Computed values

According to optB88-vdW//rev-vdW-DF2, the reaction AlH(CH3)2Cl* + ScCl2* → AlH(CH3)Cl* + Sc(CH3)Cl2* on Al/Sc-terminated Al3Sc(111) (remark: the same calculation in rev-vdW-DF2 missed its lab check; the saddle is only one stage's, and another may be higher; the barrier may be too low, as DFT didn't follow the whole path; DFT didn't follow the whole path) has an activation energy relative to the separately adsorbed reactants of 0.40 eV.
At the ωB97M-V//r2SCAN+rVV10 level, bis(ethylcyclopentadienyl)ruthenium adsorbed on a full inhibitor layer of (dimethylamino)trimethylsilane (bound by SiMe3(NMe2) + H* → SiC3H9* + C2H7N; 2.0 per nm²) on β-Si3N4(0001) with 6.0 OH/nm² and 6.0 NH/nm² (1.50 nm² cell) (remark: not checked against measurements; the slab has a lower form) shows an energy change on adsorption of the intact molecule (negative if bound) of -0.74 eV.